Calculated properties

Crystal	Symmetry	System	Theory	Remark	Result
alpha-aluminum oxide	R-3c, #167	C–Ga complex (C_Al–Ga_Al), charge 0, spin 1/2, about C1 symmetry, nucleus: O with 1 C at 1.39 Å and 3 Al at 1.97 to 2.18 Å, 1.39 Å from the atom with the most spin	DD-PBE0 on HSE06 geometries	this charge is never the stable one	isotropic hyperfine interaction with the oxygen-17 nucleus -15.2 MHz; ¹⁷O dipolar hyperfine coupling T (A∥ = a_iso + 2T) -13.8 MHz; eQV_zz/h at the ¹⁷O nucleus -9.19 MHz; integrated spin magnetization in the atom's Voronoi volume 0.066 electrons
monoclinic zirconium dioxide	P2_1/c, #14	Ta atom occupying a Zr lattice site, charge 0, spin 1/2, about C1 symmetry, nucleus: O with 1 Ta at 2.05 Å and 2 Zr at 2.05 to 2.17 Å, 2.05 Å from the atom with the most spin	DD-PBE0 on HSE06 geometries	-	isotropic hyperfine interaction with the oxygen-17 nucleus 3.52 MHz; ¹⁷O dipolar hyperfine coupling T (A∥ = a_iso + 2T) -2.47 MHz; eQV_zz/h at the ¹⁷O nucleus -1.34 MHz; integrated spin magnetization in the atom's Voronoi volume 0.029 electrons
monoclinic HfO2	P21/c	C on O's site next to interstitial Li, charge 0, spin 1/2, on the O site with 4 Hf at a mean 2.20 Å, about C1 symmetry, nucleus: O with 3 Hf at 2.07 to 2.17 Å and 1 Li at 2.08 Å, 2.79 Å from the atom with the most spin	PBEsol on HSE06 geometries	-	isotropic hyperfine interaction with the oxygen-17 nucleus -6.81 MHz; ¹⁷O dipolar hyperfine coupling T (A∥ = a_iso + 2T) -3.60 MHz; eQV_zz/h at the ¹⁷O nucleus 1.06 MHz; integrated spin magnetization in the atom's Voronoi volume 0.024 electrons
ordered Hf0.5Zr0.5O2	Pc, #7	Rh atom occupying a Hf lattice site, polar orthorhombic phase, Hf and Zr in alternate (001) planes, charge +1, spin 1, about C1 symmetry, nucleus: O with 1 Rh at 1.96 Å and 2 Zr at 2.06 to 2.21 Å, 1.96 Å from the atom with the most spin	r2SCAN on HSE06 geometries	in a test radical the isotropic part was over 25% off the all-electron value	isotropic hyperfine interaction with the oxygen-17 nucleus -7.99 MHz; ¹⁷O dipolar hyperfine coupling T (A∥ = a_iso + 2T) -5.16 MHz
β-gallium(III) oxide	-	Ge–O complex (Ge_Ga–O_i), charge 0, spin 1/2, on the Ga site with 4 O at a mean 1.84 Å, about C1 symmetry, nucleus: O with 3 Ga at 1.86 to 1.95 Å and 1 O at 2.00 Å, 2.0 Å from the atom with the most spin	PBEsol on HSE06 geometries	this charge is never the stable one	isotropic hyperfine interaction with the oxygen-17 nucleus -61.0 MHz; ¹⁷O dipolar hyperfine coupling T (A∥ = a_iso + 2T) -56.3 MHz; eQV_zz/h at the ¹⁷O nucleus -1.01 MHz; integrated spin magnetization in the atom's Voronoi volume 0.343 electrons
zinc oxide	-	Ag–H complex (Ag_Zn–H_i), charge +1, spin 1/2, about Cs symmetry, nucleus: O with 3 Zn at 2.01 Å and 1 Ag at 2.17 Å, 2.17 Å from the atom with the most spin	r2SCAN on HSE06 geometries	sensitive to the k-mesh; in a test radical the isotropic part was over 25% off the all-electron value	isotropic hyperfine interaction with the oxygen-17 nucleus -59.0 MHz; ¹⁷O dipolar hyperfine coupling T (A∥ = a_iso + 2T) -35.0 MHz
MgO	Fm-3m	Li on Mg's site next to N on O's site, charge +1, spin 1/2, about C1 symmetry, nucleus: O with 5 Mg at 2.02 to 2.07 Å and 1 Li at 2.30 Å, 2.73 Å from the atom with the most spin	HSE06	this charge is never the stable one	isotropic hyperfine interaction with the oxygen-17 nucleus -3.97 MHz; ¹⁷O dipolar hyperfine coupling T (A∥ = a_iso + 2T) -4.42 MHz; eQV_zz/h at the ¹⁷O nucleus 1.10 MHz; asymmetry parameter of the electric-field-gradient (EFG) tensor 0.44; integrated spin magnetization in the atom's Voronoi volume 0.024 electrons; N_s↑ − N_s↓ in the atom's PAW sphere 0.001 electrons
ZrSiO4	I41/amd	vacancy of Si, charge 0, spin 1, about C1 symmetry, nucleus: O with 1 Si at 1.64 Å and 2 Zr at 2.17 to 2.24 Å, 2.65 Å from the atom with the most spin	DD-PBE0 on HSE06 geometries	a lower, rearranged state exists; the state is in doubt	isotropic hyperfine interaction with the oxygen-17 nucleus -2.60 MHz; ¹⁷O dipolar hyperfine coupling T (A∥ = a_iso + 2T) -1.92 MHz; eQV_zz/h at the ¹⁷O nucleus -2.46 MHz; integrated spin magnetization in the atom's Voronoi volume 0.018 electrons
rutile GeO2	P42/mnm	Al on Ge's site next to Si on Ge's site, charge 0, spin 1/2, about Cs symmetry, nucleus: O with 1 Si at 1.78 Å and 2 Ge at 1.89 to 1.95 Å, 2.54 Å from the atom with the most spin, mean of 2 alike	r2SCAN on HSE06 geometries	in a test radical the isotropic part was over 25% off the all-electron value	isotropic hyperfine interaction with the oxygen-17 nucleus -4.43 MHz; ¹⁷O dipolar hyperfine coupling T (A∥ = a_iso + 2T) -6.88 MHz
C-type yttria	-	N–N complex (N_O–N_O), charge +1, spin 1/2, about C2 symmetry, nucleus: O with 4 Y at 2.21 to 2.34 Å, 3.07 Å from the atom with the most spin, mean of 2 alike	HSE06	-	isotropic hyperfine interaction with the oxygen-17 nucleus 0.60 MHz; ¹⁷O dipolar hyperfine coupling T (A∥ = a_iso + 2T) -0.19 MHz; eQV_zz/h at the ¹⁷O nucleus 0.56 MHz; asymmetry parameter of the electric-field-gradient (EFG) tensor 0.63; integrated spin magnetization in the atom's Voronoi volume -0.001 electrons; p-orbital spin population in the atom's PAW sphere -0.001 electrons
hexagonal lanthana	-	Si–O complex (Si_La–O_i), charge 0, spin 1/2, about C1 symmetry, nucleus: O with 1 Si at 1.65 Å and 3 La at 2.59 to 3.15 Å, part of the defect, 2.2 Å from the atom with the most spin	HSE06	this charge is never the stable one	isotropic hyperfine interaction with the oxygen-17 nucleus -70.2 MHz; ¹⁷O dipolar hyperfine coupling T (A∥ = a_iso + 2T) -66.6 MHz; eQV_zz/h at the ¹⁷O nucleus -5.80 MHz; asymmetry parameter of the electric-field-gradient (EFG) tensor 0.81; integrated spin magnetization in the atom's Voronoi volume 0.403 electrons; N_s↑ − N_s↓ in the atom's PAW sphere 0.011 electrons
α-quartz silica	P3_221, #154	Ga–S complex (Ga_Si–S_O), charge 0, spin 1/2, about C1 symmetry, nucleus: O with 2 Si at 1.59 to 1.62 Å, 3.02 Å from the atom with the most spin	DD-PBE0 on HSE06 geometries	-	isotropic hyperfine interaction with the oxygen-17 nucleus -3.59 MHz; ¹⁷O dipolar hyperfine coupling T (A∥ = a_iso + 2T) -4.09 MHz; eQV_zz/h at the ¹⁷O nucleus -5.47 MHz; integrated spin magnetization in the atom's Voronoi volume 0.022 electrons
indium phosphide	-	O–O complex (O_P–O_P), charge +1, spin 1/2, about Cs symmetry, nucleus: O with 3 In at 2.21 Å, part of the defect, 3.05 Å from the atom with the most spin	r2SCAN on HSE06 geometries	this charge is never the stable one; in a test radical the isotropic part was over 25% off the all-electron value	isotropic hyperfine interaction with the oxygen-17 nucleus -48.9 MHz; ¹⁷O dipolar hyperfine coupling T (A∥ = a_iso + 2T) -5.74 MHz
HfSiO4	I41/amd	B on Si's site next to a vacancy of O, charge +2, spin 1/2, about Cs symmetry, nucleus: O with 1 Si at 1.63 Å and 2 Hf at 2.09 to 2.40 Å, 2.57 Å from the atom with the most spin, mean of 2 alike	DD-PBE0 on HSE06 geometries	-	isotropic hyperfine interaction with the oxygen-17 nucleus -12.4 MHz; ¹⁷O dipolar hyperfine coupling T (A∥ = a_iso + 2T) -10.6 MHz; eQV_zz/h at the ¹⁷O nucleus 3.11 MHz; integrated spin magnetization in the atom's Voronoi volume 0.058 electrons